* In dangling bond (backed by two P and one O) with Si in place of the In near the interface of Al2O3 on In-terminated InP(001), distance into InP from interface 1: 0.4 Å (upper cation-terminated (001) face of InP, Al2O3 overlayer): r2SCAN (remark: one site in one model; one charge is only metastable; the defect moves or rebonds away from this site; a nearby site is lower; a lower state of another sort isn't counted; the same calculation in HSE06 missed its lab check) thermodynamic charge-state transition energy (0/-2) from the valence band top of InP 2.12 eV, thermodynamic charge-state transition energy (-1/-2) from the valence band top of InP 1.61 eV
* P vacancy near the interface between HfO2 and In-terminated InP(001), 2.0 Å into the InP from interface 2, the lower cation-terminated (001) face of InP against HfO2, at a site bonded to 4 In: HSE06 (remark: one site in one model; includes a wider rearrangement of the stack; this method missed its lab check) thermodynamic charge-state transition energy (+1/0) from the valence band top of InP 1.15 eV, energy from the +1/0 defect transition level up to the InP CBM 0.17 eV, Fermi level above the amorphous HfO2 VBM at which charge states +1 and 0 have equal formation energy 2.69 eV, EC − Et (+1/0, a-HfO2) 2.87 eV, thermodynamic charge-state transition energy (0/-1) from the valence band top of InP 1.18 eV, energy from the 0/-1 defect transition level up to the InP CBM 0.14 eV